compound & system & functional & remark & first-neighbour distance of the Sb atom [angstrom] \\
\hline
excess Sb atom in non-crystalline La2O3 & total cell charge -1, mean over cells of the lowest-energy site & r2SCAN & this method missed its lab check; a learned potential made the glass & 2.14 \\